DFT results

| compound | space group | case | method | result |
|---|---|---|---|---|
| ZnNb | P21/m | - | PBEsol | lowest Γ-point phonon frequency excluding acoustic modes (imaginary reported as negative) 122.8 cm^-1; λ 0.459; electronic mean free path ℓ at room temperature 4.812 nm |
| wurtzite magnesium telluride | P63mc | -3% uniaxial deformation along [11-20], cell otherwise fixed | PET-MAD-S 1.6 (machine-learned potential) | lowest Γ-point phonon frequency excluding acoustic modes (imaginary reported as negative) 36.57 cm^-1 |
| Hf4RhZn | P4/mmm | +2% biaxial strain in the (001) plane | MACE-MPA-0 (machine-learned potential) | lowest Γ-point phonon frequency excluding acoustic modes (imaginary reported as negative) 58.42 cm^-1 |
| hexagonal vanadium disilicide | - | +2.4% uniaxial deformation along [11-20], cell otherwise fixed | PBEsol | lowest Γ-point phonon frequency excluding acoustic modes (imaginary reported as negative) 155.2 cm^-1 |
| CuGePSe | R3m | with the lattice vectors of CuGePS | HSE06 | lowest Γ-point phonon frequency excluding acoustic modes (imaginary reported as negative) 51.35 cm^-1 |
| AlZnRh2 | Fm-3m | ε_[001] = +2%, uniaxial | HISS | lowest Γ-point phonon frequency excluding acoustic modes (imaginary reported as negative) 205.1 cm^-1 |
| Al2VHf3C2 | P3m1 | - | r2SCAN | lowest Γ-point phonon frequency excluding acoustic modes (imaginary reported as negative) 62.02 cm^-1 |
| LaMgNO | P4/mmm | - | PET-OMAD-S (machine-learned potential) | lowest Γ-point phonon frequency excluding acoustic modes (imaginary reported as negative) -226.2 cm^-1 |
| tetragonal rutile tin dioxide | - | (100)-plane biaxial strain: +2% | PBEsol | lowest Γ-point phonon frequency excluding acoustic modes (imaginary reported as negative) 113.1 cm^-1 |
| LaIrAl6 | P4/mmm | - | PET-MAD-S 1.6 (machine-learned potential) | lowest Γ-point phonon frequency excluding acoustic modes (imaginary reported as negative) 88.76 cm^-1 |
| TaLi7O6 | R3 | (0001)-plane biaxial strain: +1.2% | PBEsol | lowest Γ-point phonon frequency excluding acoustic modes (imaginary reported as negative) 172.0 cm^-1; mean electronic dielectric constant ε_∞ 3.475; orientationally averaged refractive index in the long-wavelength limit 1.864; optical birefringence (extraordinary minus ordinary) 0.032 |
| In5P4Sb | I-4m2 | -2% biaxial strain in the (001) plane | PBEsol | lowest Γ-point phonon frequency excluding acoustic modes (imaginary reported as negative) 32.97 cm^-1 |
| NiPd2RuGe2 | P-4m2 | - | PBEsol | lowest Γ-point phonon frequency excluding acoustic modes (imaginary reported as negative) 81.76 cm^-1 |
| Hf2Si (dihafnium silicide) | I4/mcm | ε_[110] = +2%, uniaxial | HSE06 | lowest Γ-point phonon frequency excluding acoustic modes (imaginary reported as negative) 101.1 cm^-1 |
| ZnCu2Br4 | P-42m | under 1.5 GPa pressure | HSE06 | lowest Γ-point phonon frequency excluding acoustic modes (imaginary reported as negative) 45.98 cm^-1 |
| SnPbBa2Se3S | Pm | ε_[001] = +2%, uniaxial | PBEsol | lowest Γ-point phonon frequency excluding acoustic modes (imaginary reported as negative) 35.67 cm^-1 |
| Y2H2SeS3 | Pm | ε_[010] = +1.5%, uniaxial | r2SCAN+D3(BJ) | lowest Γ-point phonon frequency excluding acoustic modes (imaginary reported as negative) 62.93 cm^-1 |
| GaAuS2 | P42/m | with the lattice vectors of AuAlS2 | PBEsol | lowest Γ-point phonon frequency excluding acoustic modes (imaginary reported as negative) 48.41 cm^-1; mean electronic dielectric constant ε_∞ 5.345; orientationally averaged refractive index in the long-wavelength limit 2.312; optical birefringence (extraordinary minus ordinary) 0.158 |
| rock salt scandium nitride | Fm-3m | (110)-plane biaxial strain: +1.5% | HSE06 | lowest Γ-point phonon frequency excluding acoustic modes (imaginary reported as negative) 264.7 cm^-1 |
| GdNbO4 (gadolinium niobate) | I41/amd | - | PBEsol | lowest Γ-point phonon frequency excluding acoustic modes (imaginary reported as negative) 79.46 cm^-1 |
| Zn3V2O8 (zinc orthovanadate) | P-1 | under 5 GPa pressure | Hartree-Fock | lowest Γ-point phonon frequency excluding acoustic modes (imaginary reported as negative) 61.55 cm^-1 |
| WNbS4 | P2/m | - | GFN1-xTB (tight binding) | lowest Γ-point phonon frequency excluding acoustic modes (imaginary reported as negative) -109.1 cm^-1 |
| SnRuMg | Pmmm | - | PBEsol | lowest Γ-point phonon frequency excluding acoustic modes (imaginary reported as negative) 130.9 cm^-1 |
| In4Se3S | Cm | - | HSE06+D3(BJ) | lowest Γ-point phonon frequency excluding acoustic modes (imaginary reported as negative) 43.29 cm^-1 |